Calculated properties

rutile germanium oxide, V_Ge-Si_Ge associate, charge -3, spin 1/2, about C1 symmetry, nucleus: Ge with 6 O at 1.74 to 1.95 Å, 1.93 Å from the atom with the most spin | HSE06 (remark: the isotropic part lacks core polarization) | isotropic ⁷³Ge hyperfine constant 9.23 MHz | b(⁷³Ge) (hyperfine tensor with A∥ = a + 2b) 0.27 MHz
Ge (germanium), Fᵢ-V_Ge associate, at the measured lattice, charge -1, spin 1, about Cs symmetry, nucleus: Ge with 3 Ge at 2.47 to 2.53 Å, 3.36 Å from the atom with the most spin | HSE06 (remark: the ground state is unsure; probably depends on the cell's size; the isotropic part lacks core polarization) | isotropic ⁷³Ge hyperfine constant -132 MHz | b(⁷³Ge) (hyperfine tensor with A∥ = a + 2b) -2.81 MHz
AlN (aluminium nitride), Ge_Al-Ge_Al associate, charge +1, spin 1/2, about Cs symmetry, nucleus: Ge with 4 N at 1.82 to 1.89 Å, part of the defect, 3.22 Å from the atom with the most spin | HSE06 (remark: this charge is never the stable one; rough, as it's sensitive to the k-mesh; the isotropic part lacks core polarization) | isotropic ⁷³Ge hyperfine constant -3.10 MHz | b(⁷³Ge) (hyperfine tensor with A∥ = a + 2b) -1.29 MHz
zinc-blende SiGe (F-43m), Sn on Ge's site next to a vacancy of Si, an ordered alloy, charge 0, spin 1, about C3v symmetry, nucleus: Ge with 4 Si at 2.40 to 2.44 Å, 4.04 Å from the atom with the most spin, mean of 3 alike | DD-PBE0 on HSE06 geometries (remark: the ground state is unsure; probably depends on the cell's size; the isotropic part lacks core polarization) | isotropic ⁷³Ge hyperfine constant -2.16 MHz | b(⁷³Ge) (hyperfine tensor with A∥ = a + 2b) -0.61 MHz
cubic yttrium(III) oxide, Ge_Y-Ca_Y associate, charge +1, spin 1/2, on the Y site with 6 O at a mean 2.28 Å and the Y site with 6 O at a mean 2.28 Å, about C1 symmetry, nucleus: Ge with 4 O at 1.79 to 1.82 Å, part of the defect, 2.93 Å from the atom with the most spin | DD-PBE0 on HSE06 geometries (remark: the isotropic part lacks core polarization) | isotropic ⁷³Ge hyperfine constant 0.95 MHz | b(⁷³Ge) (hyperfine tensor with A∥ = a + 2b) 0.04 MHz